triclinic AgAlCu2Ni12 in P-1, (010) biaxial strain, ε = -1.5%; DFT (r2SCAN); total magnetic moment per atom 0.41 μ_B/atom
monoclinic AlFeLa2O6 in C2/m, (001) biaxial strain, ε = +3%; DFT (r2SCAN); largest local magnetic moment (spin contribution) 4.105 Bohr magnetons; ΔE vs. the undeformed cell 22.50 meV/atom; average in-plane stress (σxx + σyy)/2 (tensile > 0) 10.17 GPa